First-principles data

YAu₃ (Pmmn, no. 59), structure optimized with r2SCAN, axes chosen so that b > c > a
functional: HSE06
ballistic conductance per area (across the (001) plane): 0.375 ×10¹⁵ S/m²
ballistic conductance per area (across the (100) plane): 0.483 ×10¹⁵ S/m²
ballistic conductance per area (across the (010) plane): 0.523 ×10¹⁵ S/m²
ballistic conductance per area (across the (110) plane): 0.491 ×10¹⁵ S/m²
ballistic conductance per area (across the (101) plane): 0.458 ×10¹⁵ S/m²
ballistic conductance per area (across the (011) plane): 0.468 ×10¹⁵ S/m²

LiRh₂Ge (Fm-3m, no. 225), r2SCAN lattice parameters and atomic positions
functional: GGA-PBEsol
ballistic conductance per area (across the (001) plane): 0.695 ×10¹⁵ S/m²
ballistic conductance per area (across the (110) plane): 0.675 ×10¹⁵ S/m²
ballistic conductance per area (across the (111) plane): 0.683 ×10¹⁵ S/m²